ordered CuLuSe1.75S0.25 (space group Imm2) by WC -> average electron effective mass 0.25 m₀
C2INO (space group P-1) by r2SCAN+D3(BJ) -> average electron effective mass 2.14 m₀
LiGaSe2 (space group Ibam) by rev-vdW-DF2 -> average electron effective mass 0.38 m₀
C11H12FIN4O3 (space group P1), pressure: 1 GPa by r2SCAN+D3(BJ) -> average electron effective mass 1.71 m₀
BaSe2Mo2O11 (space group Cmc21), +0.75% (010) biaxial strain by DFT-r2SCAN -> average electron effective mass 2.19 m₀
LiLuNiPb (space group F-43m) by DFT-HSE06 -> average electron effective mass 0.46 m₀
CsYHgSe3 (space group Cmcm), -0.75% uniaxial strain along [010] by DFT-r2SCAN -> average electron effective mass 0.27 m₀
ordered Zr0.5Ti1.5Pd2InSb (space group C2) by DFT-HSE06 -> average electron effective mass 0.62 m₀
3R-MoS2 (space group R3m), +4.5% shear strain between [11-20] and [0001] by rev-vdW-DF2 (remark: doubtful) -> average electron effective mass 0.65 m₀; vs experiment: MoS2 (P63/mmc): electron mass = 0.85 m_e (approximate, electron-doped surface layer, density of order 1e13 cm-2, ARPES)
n = 2 Ruddlesden–Popper Ba3Hf2S7, shear strain of +1.2% between the [110] and [001] directions by MS1 -> average electron effective mass 0.27 m₀
KIn3I4 (space group Cmmm) by DFT-r2SCAN (remark: doubtful) -> average electron effective mass 0.31 m₀
RbMgCuTe2 (space group I-4m2), +3% axial strain in the [110] direction by DFT-PBEsol -> average electron effective mass 0.16 m₀
33R-silicon carbide (space group R3m) by GFN1-xTB (tight binding) -> average electron effective mass 0.58 m₀; vs experiment: SiC (α, wurtzite, P63mc): electron mass = 0.6 m_e
Mg5HgS4Se2 (space group P3m1), -4.5% biaxial strain in the (11-20) plane, other dimensions held by DFT-r2SCAN -> average electron effective mass 0.28 m₀
Na2LiSbS4 (space group I-4), keeping the Na2LiSbSe4 lattice by WC (remark: doubtful) -> average electron effective mass 0.42 m₀
KSnAs (space group P63mc), +2% biaxial strain in the (10-10) plane by DFT-PBEsol -> average electron effective mass 0.10 m₀
CBr4N2S3 (space group Pna21), at 3 GPa by TASK -> average electron effective mass 3.79 m₀
MgCd2Sn2S5 (space group R-3m) by DFT (LDA) (remark: doubtful: the gap is so narrow that the bands may be inverted) -> average electron effective mass 0.22 m₀
ordered Ga0.5Al0.5Se (space group P-6m2) by PBEsol+D3(BJ) -> average electron effective mass 0.57 m₀
HfSi5N8 (space group F-43m) by DFT-PBEsol -> average electron effective mass 0.49 m₀
C7H7NO2Se4 (space group P21/c), on the lattice of C7H7NO2S4 by rMS-RPBEl -> average electron effective mass 2.27 m₀
delafossite InAgO2 (space group R-3m), +2.25% shear strain between [1-100] and [11-20] by DFT-PBEsol (remark: doubtful: the gap is so narrow that the bands may be inverted) -> average electron effective mass 0.30 m₀
BaAg2SiS3Se (space group Cmc21) by DFT-r2SCAN -> average electron effective mass 0.23 m₀
YBrClI (space group P-1) by DFT (LDA) (remark: doubtful) -> average electron effective mass 1.27 m₀